1. face-centered cubic Au (111), 4.7 Å film: PBE (remark: doubtful: it includes the strain energy of another functional's geometry) specific surface energy 0.6 J/m² [expt.: Au (Fm-3m): mean surface energy 1.4 J/m² (solid-vapor)]
2. Ge3HSi, atomically thin sheet, with Cl for the outermost H: PBEsol electron affinity χ 5.6 eV
3. ordered Si0.5Ge0.5 in P3m1, neutral point defect V_Ge (next to 1 Ge and 3 Si), 32-atom cell, Ge-rich: PBEsol formation enthalpy 2.9 eV
4. AlB2N2P (100) in Imm2, 5.3 Å film: PBE+D3 calculated band gap E_g 0.4 eV
5. C4N2Nb3Ta3 in Pm: MACE-MPA-0 (machine-learned potential) (remark: doubtful: the cell and its end members may not have kept one structure) excess enthalpy over a mechanical mixture of Pm TaNbN2 and Pm TaNbC2 -11.29 meV atom⁻¹
6. GePbS3 in P2_1/c, atomically thin sheet, 1 layer: rev-vdW-DF2 mean nearest-neighbour distance 2.335 Å, out-of-plane distance between the outermost atoms 7.314 Å, lattice parameter a 6.876 Å, cell parameter along the b axis 10.35 Å
7. NPTi2 in R-3m: PET-OMAD-S (machine-learned potential) (remark: without LO-TO splitting) maximum zone-center phonon frequency (no LO-TO splitting) 548 cm-1
8. BPS2O2 in C2: PBEsol (remark: doubtful: the cell and its end members may not have kept one structure) excess enthalpy over a mechanical mixture of I-4 BPO4 and I-4 BPS4 146.9 meV atom⁻¹